pyrite-type CdS₂, +3% uniaxial strain along [111], other dimensions held by DFT (LDA) -> calculated minimum direct band gap 1.160 eV
pyrophanite (MnTiO₃), -1.5% biaxial strain in the (0001) plane by DFT-PBEsol -> strain along the (0001) plane normal 1.374 %